DFT results

- threefold-coordinated As bonded to two N and one O, in place of a Si dangling bond, near the Si4O5N2/Si(001) interface, 4.1 angstroms inside the Si4O5N2 (amorphous) from interface 1: DFT-r2SCAN (remark: one site in one model; not checked against measurements) passivation reaction energy (negative if exothermic) exchanging atoms with grey As and Si (Fermi level at mid-gap of Si) 2.56 eV